At the GGA-PBEsol level, HfCa5BaO8 [#71] shows a Hill shear modulus of 61.58 GPa, a modulus of elasticity (Hill average) of 153.5 GPa, a Γ-point frequency of the computational cell's topmost phonon branch of 594.9 cm^-1, an E_mix (ref. Ba6HfO8 and Ca6HfO8, both Fm-3m) of 56.26 meV per atom, a νH of 0.246 and a speed of sound (longitudinal, polycrystalline) of 6.253 km s⁻¹.
According to rigid-ion Morse (force field), CaGe4O9 [#5] has a Hill shear modulus of 45.40 GPa, a modulus of elasticity (Hill average) of 119.7 GPa, a νH of 0.318, a speed of sound (longitudinal, polycrystalline) of 6.219 km s⁻¹, a transverse wave speed cT in a polycrystalline solid of 3.212 km s⁻¹ and a θD from elastic constants of 457.8 K.
At the PET-OMat-S (machine-learned potential) level, CoPdSn2 [P-3m1] shows a Hill shear modulus of 42.21 GPa, a modulus of elasticity (Hill average) of 112.2 GPa, an elastic stiffness constant C11 of 144.5 GPa, an elastic stiffness constant C12 of 98.77 GPa, an elastic stiffness constant C13 of 78.08 GPa and an elastic stiffness constant C33 of 183.7 GPa.
At the PET-MAD-S 1.6 (machine-learned potential) level, CsRbAu2Br2F4 [Cm] shows a Hill shear modulus of 6.36 GPa, a modulus of elasticity (Hill average) of 16.44 GPa, a νH of 0.293, a speed of sound (longitudinal, polycrystalline) of 2.038 km s⁻¹, a transverse wave speed cT in a polycrystalline solid of 1.103 km s⁻¹ and a θD from elastic constants of 122.2 K.
According to SevenNet-0 (machine-learned potential), Fe3Cd2Si [#166] has a Hill shear modulus of 34.07 GPa, a modulus of elasticity (Hill average) of 92.69 GPa, an elastic stiffness constant C11 of 147.0 GPa, an elastic stiffness constant C12 of 87.46 GPa, an elastic stiffness constant C13 of 88.42 GPa and an elastic stiffness constant C33 of 175.4 GPa.
According to MACE-MPA-0 (machine-learned potential), Ag3CuNb2 [#187] has a Hill shear modulus of 40.33 GPa, a modulus of elasticity (Hill average) of 109.5 GPa, a Γ-point frequency of the computational cell's topmost phonon branch of 203.4 cm^-1, an E_mix (ref. NbCu2 and NbAg2, both P6/mmm) of 37.75 meV per atom, a νH of 0.357 and a speed of sound (longitudinal, polycrystalline) of 4.357 km s⁻¹.
At the PET-OMat-S (machine-learned potential) level, Ag3CuNa2Cl6 [#5] shows a Hill shear modulus of 3.93 GPa, a modulus of elasticity (Hill average) of 11.23 GPa, a Γ-point frequency of the computational cell's topmost phonon branch of 220.3 cm^-1, a νH of 0.429, a speed of sound (longitudinal, polycrystalline) of 3.078 km s⁻¹ and a transverse wave speed cT in a polycrystalline solid of 1.086 km s⁻¹.
According to PET-OMat-S (machine-learned potential), GaV2C [#166] has a Hill shear modulus of 78.91 GPa, a modulus of elasticity (Hill average) of 200.6 GPa, a relative energy vs. the R3m polymorph of 41.32 meV per atom, a νH of 0.271, a speed of sound (longitudinal, polycrystalline) of 6.332 km s⁻¹ and a transverse wave speed cT in a polycrystalline solid of 3.549 km s⁻¹.
According to rVV10, Pt3TeO2Se3 [#8] has a Hill shear modulus of 27.94 GPa, a modulus of elasticity (Hill average) of 70.48 GPa, a Γ-point frequency of the computational cell's topmost phonon branch of 439.6 cm^-1, a νH of 0.261, a speed of sound (longitudinal, polycrystalline) of 3.068 km s⁻¹ and a transverse wave speed cT in a polycrystalline solid of 1.744 km s⁻¹.
At the GGA-PBEsol level, ZnCdRb2F6 [#225] shows a Hill shear modulus of 29.74 GPa, a modulus of elasticity (Hill average) of 78.19 GPa, an elastic stiffness constant C11 of 121.7 GPa, an elastic stiffness constant C12 of 44.53 GPa, an elastic stiffness constant C44 of 24.97 GPa and a νH of 0.315.
According to PET-MAD-S 1.6 (machine-learned potential), Cs2ZnPbCl6 [Fm-3m] has a Hill shear modulus of 13.53 GPa, a modulus of elasticity (Hill average) of 35.58 GPa, an elastic stiffness constant C11 of 54.97 GPa, an elastic stiffness constant C12 of 20.58 GPa, an elastic stiffness constant C44 of 11.51 GPa and a νH of 0.315.
At the MACE-MPA-0 (machine-learned potential) level, AgCuBeGeTe4 [#82] shows a Hill shear modulus of 15.82 GPa, a modulus of elasticity (Hill average) of 42.38 GPa, an elastic stiffness constant C11 of 56.36 GPa, an elastic stiffness constant C12 of 36.66 GPa, an elastic stiffness constant C13 of 36.88 GPa and an elastic stiffness constant C33 of 63.26 GPa.
At the PET-OMAD-S (machine-learned potential) level, Pd2TiSb [#123] shows a Hill shear modulus of 40.75 GPa, a modulus of elasticity (Hill average) of 112.3 GPa, an elastic stiffness constant C11 of 186.8 GPa, an elastic stiffness constant C12 of 140.1 GPa, an elastic stiffness constant C13 of 132.3 GPa and an elastic stiffness constant C33 of 196.8 GPa.
According to PET-MAD-S 1.6 (machine-learned potential), Mg5S2Se2Te [R3m] has a Hill shear modulus of 18.46 GPa, a modulus of elasticity (Hill average) of 49.08 GPa, an elastic stiffness constant C11 of 74.32 GPa, an elastic stiffness constant C12 of 38.57 GPa, an elastic stiffness constant C13 of 31.19 GPa and an elastic stiffness constant C33 of 81.57 GPa.
According to PET-MAD-S 1.6 (machine-learned potential), AlAg4 [#12] has a Hill shear modulus of 16.70 GPa, a modulus of elasticity (Hill average) of 46.87 GPa, a νH of 0.403, a speed of sound (longitudinal, polycrystalline) of 3.380 km s⁻¹, a transverse wave speed cT in a polycrystalline solid of 1.362 km s⁻¹ and a θD from elastic constants of 178.9 K.
According to GFN1-xTB (tight binding), In5P3As2 [Imm2] has a Hill shear modulus of 20.36 GPa, a modulus of elasticity (Hill average) of 55.01 GPa, a νH of 0.351, a Vickers hardness (empirical model) of 3.074 GPa, a speed of sound (longitudinal, polycrystalline) of 4.210 km s⁻¹ and a transverse wave speed cT in a polycrystalline solid of 2.018 km s⁻¹.
At the PET-OMat-S (machine-learned potential) level, Pt3W2Nb [#123] shows a Hill shear modulus of 129.4 GPa, a modulus of elasticity (Hill average) of 331.9 GPa, an elastic stiffness constant C11 of 494.6 GPa, an elastic stiffness constant C12 of 95.16 GPa, an elastic stiffness constant C13 of 170.3 GPa and an elastic stiffness constant C33 of 423.4 GPa.
At the PET-OMat-S (machine-learned potential) level, SnInAg2Sb2 [#160] shows a Hill shear modulus of 4.43 GPa, a modulus of elasticity (Hill average) of 12.92 GPa, an elastic stiffness constant C11 of 61.27 GPa, an elastic stiffness constant C12 of 53.65 GPa, an elastic stiffness constant C13 of 45.12 GPa and an elastic stiffness constant C33 of 55.71 GPa.
At the Stillinger-Weber (force field) level, HgZn5Te6 [C222] shows a Hill shear modulus of 19.72 GPa, a modulus of elasticity (Hill average) of 52.53 GPa, a νH of 0.332, a speed of sound (longitudinal, polycrystalline) of 3.576 km s⁻¹, a transverse wave speed cT in a polycrystalline solid of 1.794 km s⁻¹ and a θD from elastic constants of 194.5 K.
According to SevenNet-0 (machine-learned potential), Sn4Ag [#68] has a Hill shear modulus of 6.11 GPa, a modulus of elasticity (Hill average) of 17.53 GPa, a Γ-point frequency of the computational cell's topmost phonon branch of 121.8 cm^-1, a νH of 0.433, a speed of sound (longitudinal, polycrystalline) of 2.691 km s⁻¹ and a transverse wave speed cT in a polycrystalline solid of 0.922 km s⁻¹.
According to PET-OMat-S (machine-learned potential), Nb3W5 [Im-3m] has a Hill shear modulus of 82.74 GPa, a modulus of elasticity (Hill average) of 223.2 GPa, an elastic stiffness constant C11 of 384.6 GPa, an elastic stiffness constant C12 of 176.2 GPa, an elastic stiffness constant C44 of 70.89 GPa and a νH of 0.349.
At the PET-OMAD-S (machine-learned potential) level, V2ZrScAs2 [#107] shows a Hill shear modulus of 62.97 GPa, a modulus of elasticity (Hill average) of 164.4 GPa, an elastic stiffness constant C11 of 183.7 GPa, an elastic stiffness constant C12 of 151.1 GPa, an elastic stiffness constant C13 of 85.06 GPa and an elastic stiffness constant C33 of 256.9 GPa.
According to MACE-MPA-0 (machine-learned potential), Cu2AsTe [#187] has a Hill shear modulus of 17.70 GPa, a modulus of elasticity (Hill average) of 49.60 GPa, an elastic stiffness constant C11 of 118.9 GPa, an elastic stiffness constant C12 of 78.04 GPa, an elastic stiffness constant C13 of 68.39 GPa and an elastic stiffness constant C33 of 94.02 GPa.
At the SOGGA11 level, AlGa2NAs2 [#119] shows a Hill shear modulus of 40.19 GPa, a modulus of elasticity (Hill average) of 105.9 GPa, an elastic stiffness constant C11 of 165.6 GPa, an elastic stiffness constant C12 of 53.74 GPa, an elastic stiffness constant C13 of 76.47 GPa and an elastic stiffness constant C33 of 126.0 GPa.